Simulation summary

formula & space group & system & theory & remark & formation enthalpy [eV per atom] & expt. \\
\hline
cubic Hf$_3$TaC$_4$ & Pm$\bar{3}$m & - & DFT (LDA) & - & -0.97 & - \\
cubic Ti$_4$Rh$_4$AsP$_3$ & P$\bar{4}$3m & - & revTPSS & - & -0.88 & - \\
MgHgS2 & Cm & - & PET-OMat-S (machine-learned potential) & - & -0.77 & - \\
InAl6As3Sb4 & R3m & - & DFT (r2SCAN) & - & -0.34 & - \\
orthorhombic TaMoW$_6$ & Cmmm & - & DFT (r2SCAN) & - & -0.05 & - \\
cubic Y$_3$AlN & Pm$\bar{3}$m & - & PET-OMat-S (machine-learned potential) & - & -0.98 & - \\
W5Se6Te4 & P-3m1 & - & r2SCAN+rVV10 & - & -0.14 & - \\
zinc blende magnesium sulfide & - & - & RPA@r2SCAN & - & -1.78 & MgS (Fm-3m): formation enthalpy = -351.6 kJ/mol (298 K) \\
tetragonal Ta$_5$VPt$_2$ & P$\bar{4}$m2 & ferromagnetic order & TM & doubtful: it includes the strain energy of another functional's geometry & -0.38 & - \\
Cs2FeSe2O6 & R-3m & - & DFT (r2SCAN) & - & -1.35 & - \\
orthorhombic Cs$_2$PtSb$_2$ & Cmcm & - & DFT-PBEsol & - & -0.48 & - \\
trigonal TiMo$_3$S$_2$Se$_4$Te$_2$ & P3m1 & - & r2SCAN+D3(BJ) & doubtful: it includes the strain energy of another functional's geometry & -0.75 & - \\
triclinic CuMnCl$_3$I & P1 & - & DFT-PBEsol & - & -0.69 & - \\
orthorhombic iridium monophosphide & Pnma & - & DFT-PBEsol & - & -0.45 & - \\
Ge6Se5Te & C2/m & - & BEEF-vdW & - & -0.19 & - \\
triclinic Pd$_2$Co$_{13}$ & P$\bar{1}$ & - & DFT-PBEsol & - & 0.06 & - \\
monoclinic PbZnSSe & P2/m & - & hybrid DFT (HSE06) & doubtful: it includes the strain energy of another functional's geometry & -0.37 & - \\
cubic NiAuAgIn & F$\bar{4}$3m & - & MACE-MPA-0 (machine-learned potential) & - & -0.01 & - \\
tetragonal potassium uranate & I4/mmm & - & DFT-PBEsol & - & -2.66 & formation enthalpy = -451.39 kcal/mol, or -2.7963 eV/atom (298 K, solution-reaction calorimetry) \\
orthorhombic NaLiSe & Cmme & - & WC & doubtful: it includes the strain energy of another functional's geometry & -0.99 & - \\
tetragonal LaGa$_6$Al & P4/mmm & - & DFT (r2SCAN) & - & -0.35 & - \\
Ru2HfGe2 & I4/mmm & - & MS2 & doubtful: it includes the strain energy of another functional's geometry & -0.41 & - \\
Cr2AlN & P63/mmc & - & r2SCAN+rVV10 & - & -0.42 & - \\
trigonal CsCaSbCl$_6$ & P312 & - & DFT (r2SCAN) & - & -1.87 & - \\